With r2SCAN, we obtain for a vanadium vacancy in VSi₂ (space group P6₂22) a relaxation volume in a 162-site supercell of -2.0 Å3.
With rev-vdW-DF2, we obtain for substitutional N on one Se site with an adjacent Se vacancy on the opposite side of free-standing monolayer 2H-MoSe₂ a ground-state charge for electron chemical potential at midgap of 0.00 e.
Calculations on polar orthorhombic HfO₂ (Pca2₁) with N on 9.38% of anion sites, charge-compensated by vacancies on 4.69% of O sites (stress-free, Hf32O55N6 cell, single domain, axis 1 the long one and 3 along the polarization as counted from fluorite) with LDA (remark: not checked against measurements) yield a stiffness coefficient C11 of 401 GPa, a stiffness coefficient C22 of 418 GPa, a stiffness coefficient C33 of 444 GPa, a stiffness coefficient C23 of 154 GPa, a stiffness coefficient C13 of 133 GPa and a stiffness coefficient C12 of 163 GPa.
With r²SCAN+rVV10, we obtain for BaTiO₃ (perovskite, 8 f.u.) with 1 N-for-O and 1 F-for-O substitutions (lowest arrangement found, stress-free, space group Cm, pseudocubic axes a ≤ b ≤ c) (remark: not checked against measurements; includes local shifts around the defects) an average polar shift of Ti in the a direction of 0.060 Å, an average polar shift of Ti in the b direction of 0.060 Å and an average polar displacement of Ti along c of 0.126 Å.
With HSE06, we obtain for an iridium atom occupying a hafnium lattice site in monoclinic HfO₂ (net spin 0 μB at charge -1 and 1 μB at charge -2) (remark: a lower electronic state was found; one charge is never the lowest (negative U); the carrier changes its orbital on the way; one vibration describes it poorly; the host also self-traps holes; from an extrapolated curve; such barriers missed their lab check, and real ones can be far lower) a classical barrier for hole capture at charge state -2 (configuration-coordinate diagram) of 1.40 eV and a Marcus barrier for hole capture in charge state -2 of 0.48 eV.
Calculations on the gas-phase dissociation CoO(OH)2⁺ (rearranged) → Co(OH)2⁺ + O with ωB97M-V//ωB97X-D3(BJ) (remark: not checked against measurements; unsure, as CCSD(T) disagrees; spin-contaminated) yield a D(0 K) of 2.00 eV.
With PBE0-D3(BJ) on r²SCAN+rVV10 geometries, we obtain for the reaction Si-N + HF → Si-F + H-N of one molecule with one Si-N bond in non-crystalline Si₂N₂O (at one 1.75 Å bond picked for a low transition state, with the attacked Si bonded to 4 N, and the leaving N to 3 Si at angles of 115° and 154° to the bond) (remark: barely checked against measurements; a learned potential made the glass; probably about 0.2 eV too low, to judge by coupled cluster on molecules; the attacked bond doesn't fully break) an E_TS (vs. free gas + empty glass) of 0.10 eV and an energy barrier relative to the most stable pre-reaction complex at the bond of 0.39 eV.
Calculations on the I1-type BSF on (0001) in CdS (space group P6₃mc) (under 3% tensile strain along the plane's normal, counting the work against that constant stress) with LDA on r²SCAN geometries yield an electron potential-energy step across the fault, towards the cation face of -0.023 eV.
With rev-vdW-DF2, we obtain for CH₃CH₂C(a) → CH₃CHC(a) + H(a) on the Mo(110) facet (remark: this method missed its lab check) an E_TS − E_IS, with the adsorbed reactant as initial state of 0.40 eV.
With B3LYP-D4/C-PCM, we obtain for the first transition state in the aqueous cleavage of the Si-Si bond of Si(OH)3-SiH3 (a cluster model of silicon) by water (2 further explicit waters, in pure water, associative path; at this point: Si-O forms and 2 H transfers) an internuclear distance of the scissile Si–Si bond to the leaving group of 2.368 Å, an imaginary-mode frequency ν_i (magnitude) of 378 cm^-1, a length of the forming Si–O bond of 1.798 Å and a ∠(incoming group···central atom–leaving group) of 88 degrees.
With HSE06, we obtain for oxygen vacancy near the a-HfO₂/a-SiO₂ interface (0.8 Å into the amorphous SiO2 from interface 1, total charge +1, reaction: H in the O vacancy → the vacancy + H on a nearby anion) (remark: one path at one site in one model; not checked against measurements) an E_TS − E_IS of 1.12 eV, a reverse barrier of 1.79 eV and a reaction energy of -0.66 eV.
With B2GP-PLYP-D3(BJ)//ωB97X-D3(BJ), we obtain for the EI fragmentation GeH₃(OH) + e⁻ → [OH]⁺ + GeH₃ + 2e⁻ (gas phase) (remark: not checked against measurements) a thermochemical threshold E_th(0 K) of 17.17 eV.